First-principles data

BiSbTe₃, ultrathin sheet by PBEsol → IP 5.14 eV
HfNI, ultrathin sheet by PBEsol → IP 5.01 eV
WMoSe4, sheet, +0.75% uniaxial strain in its plane, at right angles to a shortest lattice vector by SCAN → IP 5.43 eV
Pt3S3Te2Se, sheet, +1% biaxial strain in its plane by PBE (remark: doubtful) → IP 5.00 eV
BiAgCl₄, ultrathin sheet by r2SCAN → IP 6.46 eV
PtZr₂Se₆, ultrathin sheet by r2SCAN → IP 5.82 eV
GaS, ultrathin sheet, constrained to the GaSe lattice by HSE06@PBE → IP 6.55 eV
BiAsSeTe₂, ultrathin sheet, constrained to the BiSbSeTe₂ lattice by HSE06 → IP 5.50 eV
MoWTe₄, ultrathin sheet by HSE06 → IP 5.10 eV
GeBi₂Te₄, ultrathin sheet by PBEsol → IP 5.15 eV
BiSbSeTe2, sheet by PBE+D4 (remark: doubtful) → IP 5.15 eV
SnSr₅O₆, ultrathin sheet by r2SCAN (remark: doubtful) → IP 1.62 eV